First-principles data

Crystal  Space group  System  Functional  V/N [Å^3/atom]
W4ReMo3Sn4  Amm2  +0.75% biaxial strain in the (100) plane  GGA-PBEsol  18
La3Al2In4  C2/m  -  PET-OMAD-S (machine-learned potential)  26